Computed values

| Formula | Space group | Case | Theory | Remark | Result |
|---|---|---|---|---|---|
| tetragonal SrTiO3 | I4/mcm | vacancy of Ti, net spin 1 μB at charge -1 and 0 μB at charge -2, in a metastable form at charge -2 | r²SCAN | one charge is never the lowest (negative U); depends on the cell's size; may include a distortion of the host itself | ΔQ (-1/-2) 3.32 amu^½ Å; maximum ionic displacement between the -1 and -2 charge states 0.31 angstrom |
| monoclinic hafnium oxide | P2$_{1}$/c, monoclinic | ($\mathrm{Mg_{Hf}}$–$\mathrm{H_{i}}$) defect complex, spin state with total moment 1 μB for defect charge 0 and 0 μB for defect charge -1 | HISS | one charge is never the lowest (negative U); the host also self-traps holes; from an extrapolated curve; such barriers missed their lab check, and real ones can be far lower | classical hole trapping barrier from configuration-coordinate potential energy curves, defect charge -1 before capture 0.02 eV; Marcus-theory energy barrier to hole capture, initial charge -1 0.02 eV |
| amorphous 1:1:4 indium-gallium-zinc oxide | - | O atom (bonded to 1 Ga and 3 Zn; to 1 Ga and 2 Zn without the defect; 2.41 Å from the defect) at an O vacancy with one H 3.4 Å away (charge -1; as H on metal; the missing O was bonded to 1 Ga and 2 Zn; the metals nearest to the vacant site are Zn at 1.6 Å, Zn at 1.7 Å, Zn at 2.1 Å, Zn at 2.2 Å and Zn at 3.3 Å) | LAK on r2SCAN geometries | such values missed their lab check; a learned potential made the glass; it may ionize in a larger cell; metals trap two of the electrons, and in HSE06 such forms are almost never as stable as charge +1; includes a lasting rearrangement of the glass | C_Q(¹⁷O) 1.94 MHz |
| Hf$_{0.75}$Zr$_{0.25}$O$_{2}$ with the monoclinic P21/c structure, Gd acceptors on 12.5% of the cation sublattice, O-site vacancies (3.12%) providing charge compensation | - | zero external stress, random alloy modelled by one Hf$_{21}$Zr$_{7}$Gd$_{4}$O$_{62}$ SQS | GGA-PBEsol | not checked against measurements | mean optical dielectric constant 4.92 |
| reaction MoCp2Cl2* → MoCp2Cl* + Cl* on Mo(110) precovered with 9.1 NH per nm² | - | 1.75 nm² surface supercell | harmonic transition-state theory on rev-vdW-DF2 | this method missed its lab check on clean surfaces' barriers; the layer rearranges into a higher form than its reference, and a lower one may exist; an adsorbed state may be short-lived; the layer has a lower arrangement that the search missed; may be too fast, as any rise to the separated fragments isn't counted | log10 k$_{fwd}$ (s⁻¹) at 200 °C 12.0; log10 k$_{fwd}$ (s⁻¹) at 300 °C 12.2; log10 k$_{fwd}$ (s⁻¹) at 400 °C 12.3 |
| α-alumina | - | $\mathrm{Pb_{Al}}$ center, charge 0, spin 1/2, about C3 symmetry, nucleus: Al with 6 O at 1.81 to 1.99 Å, 3.17 Å from the atom with the most spin, mean of 3 alike | PBEsol on HSE06 geometries | - | ²⁷Al quadrupolar coupling constant -4.06 MHz; N↑ − N↓ in the atom's Voronoi cell 0.000 electrons |
| NiAl (nickel monoaluminide) | Pm$\bar{3}$m, cubic | N atom adsorption on the (110) surface, N at the step of the unreconstructed (5 4 $\bar{1}$) vicinal (step line [1$\bar{1}$1], 10.5 Å terraces, 9.9 Å of step per N), neighbours 1 edge Al, 1 terrace Al, 1 foot Ni and 1 foot Al | GGA-PBEsol | converged only to about 0.04 eV | ΔΦ relative to the clean surface -0.03 eV |
| F_O in amorphous In-Ga oxide (In:Ga = 1:5) | - | - | HSE | a learned potential made the glass; not checked against measurements | standard deviation across sites of the reaction energy ΔE for V_O (q = +2) + ½F$_{2}$ → filled vacancy (q = +1) at E$_{F}$ = E$_{CBM}$ 0.77 eV |
| amorphous Ga-Zn oxide (Ga:Zn = 1:5) | - | O atom (neighbours Ga at 1.88 Å (which has 4 O), Zn at 1.94 Å (4 O), Zn at 2.00 Å (4 O), Zn at 2.01 Å (4 O)), defect-free, quenched sample 7 | r2SCAN ΔSCF | not checked against measurements; a learned potential made the glass | E$_{B}$(O 1s) − ⟨E$_{B}$(O 1s, defect-free film)⟩ 0.63 eV |
| gas-phase dissociative electron attachment e⁻ + Cu(nacnac)(PF3) → Cu(nacnac) + PF3⁻ | - | nacnac: N,N'-dimethyl-2,4-pentanediiminato | B2GP-PLYP-D3(BJ)//ωB97X-D3(BJ) | not checked against measurements | 0 K thermochemical threshold energy 1.78 eV |
| intact Si-O bond near the interface of HfO$_{2}$/SiO$_{2}$ on Si(110) | - | 1.0 Å into the amorphous SiO2 from interface 1, the upper (110) face of Si against SiO2, total charge 0, reaction: among the atoms of Si-O + H2, a step that breaks H-H and forms O-H and Si-H | r2SCAN+rVV10 | one path at one site in one model; a more direct path may be much lower; may include a change elsewhere in the stack; the reactants have a lower arrangement; not checked against measurements | E$_{a}$,fwd 1.33 eV |
| Mg substituting for Al at the Σ3 (111)[1$\bar{1}$0] symmetric tilt grain boundary in RhAl with the CsCl structure | - | on the Al site under the strongest compression, 1 solute/0.61 nm² | r²SCAN | not checked against measurements | segregation energy relative to a substitutional site in bulk RhAl (negative = favorable segregation) 0.10 eV |
| CH$_{2}$CHCHCH$_{2}$ adsorbate on the Hf/N-terminated HfN(100) facet | - | - | detailed balance with unit sticking on r2SCAN+rVV10//rev-vdW-DF2 | the same calculation in rev-vdW-DF2 missed its lab check on binding energies | desorption rate constant at 200 °C, log10(k/s⁻¹) -13.5; desorption rate constant at 300 °C, log10(k/s⁻¹) -8.1; desorption rate constant at 400 °C, log10(k/s⁻¹) -4.3 |
| amorphous indium gallium oxide with an atomic In:Ga ratio of 1:1 | - | O atom (bonded to 2 In and 1 Ga; to 4 In without the defect; 3.33 Å from the defect) at interstitial H (charge -1; as a hydroxyl; nearest metals Ga at 2.4 Å, In at 2.5 Å, In at 2.6 Å, Ga at 2.6 Å and Ga at 2.8 Å) | LAK on r2SCAN geometries | such values missed their lab check; a learned potential made the glass; it may ionize in a larger cell; metals trap two of the electrons, and in HSE06 such forms are almost never as stable as charge +1; includes a lasting rearrangement of the glass | C_Q(¹⁷O) 5.50 MHz |
| Ga$_{2}$O$_{3}$ in the amorphous state | - | reaction Ga-O + HF → Ga-F + H-O of one molecule with one Ga-O bond, post-reaction configuration for one typical 1.9 Å bond, original first shell of the attacked Ga: 4 O, of the leaving O: 3 Ga at 101° and 137° to the bond | r2SCAN+rVV10 | a learned potential made the glass; other bonds change too; the molecule falls apart with no barrier | net atomic charge on the attacked Ga (Bader) 1.96 e; QTAIM charge of the leaving O atom -1.32 e; Bader charge of the molecule-derived F -0.79 e; Bader charge on the transferred H atom 0.65 e |
| reaction Si(CH3)3(N(C(CH3)(NCH(CH3)2))(CH(CH3)2))* → Si(CH3)2(N(C(CH3)(NCH(CH3)2))(CH(CH3)2))* + CH3* on Co(0001) | - | - | harmonic transition-state theory on r2SCAN+rVV10//rev-vdW-DF2 | the same calculation in rev-vdW-DF2 missed its lab check on barriers; its magnetic state may differ from rev-vdW-DF2's | log10 k$_{fwd}$ (s⁻¹) at 200 °C -2.4; log10 k$_{fwd}$ (s⁻¹) at 300 °C -0.4; log10 k$_{fwd}$ (s⁻¹) at 400 °C 1.0; 300 °C reverse rate constant per site at unit coverages, log10(k/s⁻¹) -8.2; log10 of the reaction probability per incident gas molecule at 300 °C -8.5 |
| gaseous TaF3Cl2 | - | name: dichlorotrifluorotantalum | binary-encounter-Bethe (BEB) theory on G0W0 levels//ωB97X-D3(BJ) | not checked against measurements | ionization rate constant K$_{iz}$ for Maxwellian electrons at T$_{e}$ = 2 eV 9.3e-17 m³/s; ionization rate constant K$_{iz}$ for Maxwellian electrons at T$_{e}$ = 3 eV 1.2e-15 m³/s; ionization rate constant K$_{iz}$ for Maxwellian electrons at T$_{e}$ = 5 eV 1.1e-14 m³/s; ionization rate constant K$_{iz}$ for Maxwellian electrons at T$_{e}$ = 10 eV 7.2e-14 m³/s |
| conversion of Al(CH$_{3}$CH(CH$_{2}$)CH$_{3}$)Cl(ad) to AlCl(ad) + CH$_{3}$CH(CH$_{2}$)CH$_{3}$(ad) on the mixed Al/Ru termination of RuAl(110) | - | - | harmonic transition-state theory on optB88-vdW//rev-vdW-DF2 | the same calculation in rev-vdW-DF2 missed its lab check on barriers | log10 k$_{fwd}$ (s⁻¹) at 200 °C 8.6; log10 k$_{fwd}$ (s⁻¹) at 300 °C 9.2; log10 k$_{fwd}$ (s⁻¹) at 400 °C 9.7; 300 °C reverse rate constant per site at unit coverages, log10(k/s⁻¹) 9.1 |
| AlN (aluminum nitride) | - | ($\mathrm{S_{N}}$–$\mathrm{Zn_{Al}}$) defect complex, charge +1, spin 1/2, about Cs symmetry, nucleus: S with 3 Al at 2.19 to 2.27 Å and 1 Zn at 2.23 Å, part of the defect, 3.22 Å from the atom with the most spin | DD-PBE0 on HSE06 geometries | the isotropic part lacks core polarization | isotropic component of the sulfur-33 hyperfine interaction 2.72 MHz; anisotropic ³³S hyperfine parameter b (A∥ = a + 2b) 5.52 MHz |
| gaseous Ru(CO)4(NH3) | - | name: amminetetracarbonylruthenium | binary-encounter-Bethe (BEB) theory on G0W0 levels//ωB97X-D3(BJ) | not checked against measurements | total electron impact ionisation cross-section at 8 eV 0.0973 Å²; total electron impact ionisation cross-section at 10 eV 0.909 Å²; total electron impact ionisation cross-section at 12 eV 1.96 Å²; total electron impact ionisation cross-section at 15 eV 3.41 Å²; total electron impact ionisation cross-section at 20 eV 7.49 Å²; total electron impact ionisation cross-section at 30 eV 14.1 Å² |
| polar orthorhombic (Pca21) ZrO2 with Lu on 6.25% of the cation sites and compensating vacancies on 1.56% of the O sites | - | clamped to the polar phase's (111) plane at +2% biaxial strain, in its own lowest orientation, one quasi-random Zr30Lu2O63 cell | HSE06 on r2SCAN+rVV10 geometries | not checked against measurements | HOMO offset relative to the polar Pca2_1 film, with levels aligned at the anions 0.00 eV; ΔE$_{C}$ relative to the polar Pca21 film (aligned at the anions) 0.00 eV |
| clean Ru(0001) | - | band of the skeletal bend at N bonded to two C, Hf and Ru (the lower in wavenumber of 2 such; one mode per cell) at the reacting site after the step Hf(NMe2)4 → Hf(NMe2)3* + NMe2*, 1.0 nm² supercell | GGA-PBEsol | not checked against measurements; the product may have lower forms | out-of-plane IR intensity per cell 0.4 km/mol |
| the aqueous cleavage of the Hf-N bond of Hf(NH2)3-NHHf(NH2)3 (a cluster model of a nitrogen-rich nitride of Hf) by H3PO4 | - | 3 further explicit waters, etchant at 1 mol/L, a path on which the metal first binds the new group | ωB97M-V/SMD//B3LYP-D4 | this method missed its lab check; the change with temperature is unreliable; the metal has fewer neighbors than in many solids, so may react far more easily than its film; the metal may hold too few waters; ωB97M-V's barriers on metals are below measured ones; forms with a further bridge, which can be much lower, were left out | effective activation Gibbs energy at 80 °C (maximum rise above the lowest preceding minimum, reactants and off-path minima included) 78.1 kJ/mol; per-bond log10 TST rate (rate in s⁻¹) for 1 M etchant at T = 80 °C 1.3; effective activation Gibbs energy at 160 °C (maximum rise above the lowest preceding minimum, reactants and off-path minima included) 80.3 kJ/mol; per-bond log10 TST rate (rate in s⁻¹) for 1 M etchant at T = 160 °C 3.3 |
| amorphous SiO$_{2}$ with 4.1 OH/nm² | - | reaction O-H* + O-SbCl2* → (O)2SbCl* + HCl (later ligand exchange; following O-H* + SbCl3 → O-SbCl2* + HCl; the grafted Sb is bonded to one O of the surface), surface cell area 1.45 nm² | HSE06-D3(BJ)//r2SCAN+rVV10 | not checked against measurements; one patch of a glass that a learned potential made | reaction energy ΔE$_{r}$ to the isolated products 0.87 eV; surface reaction energy excluding product desorption 0.41 eV; E$_{des}$ of the gaseous product 0.46 eV |
| amorphous indium zinc oxide with an atomic In:Zn ratio of 5:1 | - | In atom (bonded to 5 O; 2.27 Å from the defect) at an O vacancy holding two H (charge 0; as two H on metals; the missing O was bonded to 3 In; nearest metals In at 1.8 Å, In at 2.3 Å, In at 2.4 Å, In at 3.1 Å and In at 3.3 Å) | r²SCAN | such values missed their lab check, which had only other elements; a learned potential made the glass | C_Q(¹¹⁵In) 293 MHz; asymmetry η$_{Q}$ of the quadrupole coupling tensor 0.43 |
| inward diffusion of P at the Si-terminated TaSi2(10-12) surface | - | 1.0 P atoms/nm², from its most stable site on the surface to that up to 2.15 Å deep | r2SCAN+rVV10 + harmonic transition-state theory on rescaled rev-vdW-DF2 geometries and vibrations | not checked against measurements; rough, as the saddle is mainly a motion of other atoms | log10 k (k in s⁻¹) at 200 °C -36.8; log10 k (k in s⁻¹) at 300 °C -28.2; log10 k (k in s⁻¹) at 400 °C -22.1 |
| gas-phase dissociation La(NEtMe)2(OH)⁻ → La(NEtMe)2 + OH⁻ | - | - | ωB97M-V//ωB97X-D3(BJ) | not checked against measurements | energy of dissociation at 0 K 3.90 eV |
| amorphous 2:1:3 indium-gallium-zinc oxide | - | O atom (neighbours Zn at 1.94 Å (which has 4 O), In at 2.14 Å (5 O), In at 2.18 Å (6 O), In at 2.32 Å (4 O); 3.45 Å from the defect) at an O vacancy holding one H (charge -1; as H on metal; the missing O was bonded to 2 In and 2 Zn; nearest metals Zn at 1.5 Å, In at 1.7 Å, Zn at 2.1 Å, In at 2.5 Å and In at 3.5 Å) | r²SCAN | such values missed their lab check; a learned potential made the glass; it may ionize in a larger cell; metals trap two of the electrons, and in HSE06 such forms are almost never as stable as charge +1; the sign means little, as η is near 1 | C_Q(¹⁷O) -1.47 MHz; asymmetry η$_{Q}$ of the quadrupole coupling tensor 0.99 |
| hydroxylated wurtzite ZnO(0001), with 5.6 bridging OH per nm² | - | surface Zn atom (bonded to 3 O, and to Cl of the adsorbate; 1.4 Å below the adsorbate-free surface's top heavy atom) beside reacted Cl2 (split into Cl (on Zn) and Cl (on O and Zn)), coverage 0.92 per nm² | HSE06 ΔSCF on r2SCAN+rVV10 geometries | its lab check passed, but had no case like this; the slab has an unscreened polarization field; the slab's own field lowers the top's lines by roughly 0.2 eV against the substrate's; other products may be lower | Zn 2p3/2 CLS relative to the substrate component 0.48 eV |
| an O vacancy near the interface of orthorhombic Hf0.5Zr0.5O2(100) on amorphous Al2O3 | - | 1.3 Å into the amorphous Al2O3 from interface 1, at a site bonded to 3 Al | r²SCAN | one site in one model; includes a wider rearrangement of the stack; not converged with the cell's size; a lower structure may be missing; the same calculation in HSE06 missed its lab check | E(+2/0) − E$_{v}$, orthorhombic Hf$_{0.5}$Zr$_{0.5}$O$_{2}$ 3.00 eV |
| reaction Co(acac)3* → Co(CH3C(O)CHC(CH2)O)(acac)2* + H* on Si-terminated CoSi2(111) precovered with 16.1 Si per nm² | - | 1.49 nm² cell, acac: acetylacetonate | harmonic transition-state theory on rev-vdW-DF2 | this method missed its lab check on clean surfaces' barriers; may be too fast, as any rise to the separated fragments isn't counted | log10 k$_{fwd}$ (s⁻¹) at 200 °C -6.7; log10 k$_{fwd}$ (s⁻¹) at 300 °C -3.2; log10 k$_{fwd}$ (s⁻¹) at 400 °C -0.7; log10 of the reaction probability per incident gas molecule at 300 °C -10.7 |
| substitutional indium on an tantalum site in a-Ni$_{50}$Ta$_{50}$ | - | average over sites | RPBE on r2SCAN geometries | not checked against measurements; a learned potential made the glass; only 2 sites gave a value; sites were chosen for an easy hop of the host's atom | attractive interaction energy with a neighbouring Ta vacancy (negative if repulsive) 0.58 eV; energy barrier for hopping into an adjacent Ta vacancy 0.09 eV |